First-principles data

formula  system  functional  remark  log10(rate on oxidised Co / rate on SiO2) at 150 °C  log10(rate on oxidised Co / rate on SiO2) at 250 °C  log10(rate on oxidised Co / rate on SiO2) at 350 °C
wurtzite CoO(0001) with 5.7 bridging OH per nm² (a model of cobalt's native oxide) versus amorphous SiO2 with 4.1 OH per nm²  initial uptake of bis(cyclopentadienyl)ruthenium with no inhibitor, precursor gas at 10 Pa  transition-state theory on rev-vdW-DF2//r²SCAN+rVV10 (no better than guessing on published processes)  this method missed its lab check on sticking probabilities; first steps on ideal surfaces, not a film's selectivity; one patch of a glass that a learned potential made; the slab has a lower form; this approach missed its lab check on selectivity; this method nearly closes the oxide's gap; uptake on oxidised Co is rough  13.2  10.0  7.8